Task: estimate the TASK result for ZrCuGa [P63/mmc] (remark: not checked against measurements; the lattice has imaginary phonons at 295 K in one or more functionals).
Answer: Sharvin conductance per unit area through the (0001) plane 0.703 ×10¹⁵ S/m², Sharvin conductance per unit area through the (101̄0) plane 0.622 ×10¹⁵ S/m², Sharvin conductance per unit area through the (112̄0) plane 0.641 ×10¹⁵ S/m², Sharvin conductance per unit area through the (101̄1) plane 0.692 ×10¹⁵ S/m² and orientation-averaged ballistic conductance per unit area 0.694 ×10¹⁵ S/m²

Q: What does LAK give for NP-LaPtSn (r2SCAN structure, axes b < a < c)?
A: The Sharvin conductance per unit area through the (111) plane is 0.411 ×10¹⁵ S/m².

Q: What does LAK give for ScCu₄In [No. 216] (r2SCAN structure)?
A: The Sharvin conductance per unit area through the (001) plane is 0.0645 ×10¹⁵ S/m², the Sharvin conductance per unit area through the (110) plane is 0.0676 ×10¹⁵ S/m² and the Sharvin conductance per unit area through the (111) plane is 0.0678 ×10¹⁵ S/m².

Q: What does HSE06 give for Ca₃Pd₂ [No. 148] (r2SCAN structure)?
A: The Sharvin conductance per unit area through the (0001) plane is 0.291 ×10¹⁵ S/m², the Sharvin conductance per unit area through the (101̄0) plane is 0.249 ×10¹⁵ S/m², the Sharvin conductance per unit area through the (112̄0) plane is 0.250 ×10¹⁵ S/m² and the Sharvin conductance per unit area through the (101̄1) plane is 0.257 ×10¹⁵ S/m².

Task: estimate the LAK result for LuNiC2 [Amm2] (r2SCAN structure, axes a < b < c) (remark: the lattice has imaginary phonons at 295 K in one or more functionals).
Answer: Sharvin conductance per unit area through the (111) plane 0.432 ×10¹⁵ S/m²

Q: What does r2SCAN give for Pt₂NiGe [No. 69] (r2SCAN structure, axes a < b < c)?
A: The Sharvin conductance per unit area through the (111) plane is 0.163 ×10¹⁵ S/m².

Task: estimate the r2SCAN result for CaPtSn [No. 62] (r2SCAN structure, axes b < a < c).
Answer: Sharvin conductance per unit area through the (001) plane 0.384 ×10¹⁵ S/m², Sharvin conductance per unit area through the (100) plane 0.272 ×10¹⁵ S/m², Sharvin conductance per unit area through the (010) plane 0.410 ×10¹⁵ S/m², Sharvin conductance per unit area through the (110) plane 0.375 ×10¹⁵ S/m², Sharvin conductance per unit area through the (101) plane 0.352 ×10¹⁵ S/m² and Sharvin conductance per unit area through the (011) plane 0.423 ×10¹⁵ S/m²

Q: What does r2SCAN give for TaIrSi [No. 62] (r2SCAN structure, axes b < a < c)?
A: The Sharvin conductance per unit area through the (111) plane is 0.173 ×10¹⁵ S/m².